According to r2SCAN+U+rVV10, (NH4)2Ni(H2P2O7)2·2H2O (P-1, no. 2) (remark: the magnetic order is undecided) has a maximum local magnetic moment of 1.74 Bohr magnetons, a μ_0M_s of 0.066 T and an energy of the lowest non-ferromagnetic order relative to the ferromagnetic state of 0.0 meV per magnetic atom.

According to DFT-r2SCAN, CeCr2Si2C (P4/mmm) has a maximum local magnetic moment of 1.48 Bohr magnetons, a μ_0M_s of 0.50 T, a magnitude of the spin polarisation P at the Fermi energy of 9 % and an energy of the lowest non-ferromagnetic order relative to the ferromagnetic state of 6 meV per magnetic atom.

According to DFT-PBEsol, Co2MnSn (Fm-3m) has a maximum local magnetic moment of 3.07 Bohr magnetons, a μ_0M_s of 1.14 T, a magnitude of the spin polarisation P at the Fermi energy of 84 % and an energy of the lowest non-ferromagnetic order relative to the ferromagnetic state of 120 meV per magnetic atom. In experiments on it, the ordered moment is 3.6 μB (L2_1, for Mn). In experiments on Co2MnSn (Fm-3m), the saturation magnetisation is 0.993 T (298 K, effective magnetisation, includes small anisotropy contribution; 100 nm film, ferromagnetic resonance).

At the DFT-r2SCAN level, Mo2FeB2 (P4/mbm) shows a maximum local magnetic moment of 2.55 Bohr magnetons, a μ_0M_s of 0.00 T, a magnitude of the spin polarisation P at the Fermi energy of 0.00 % and an energy of the lowest non-ferromagnetic order relative to the ferromagnetic state of -88 meV per magnetic atom.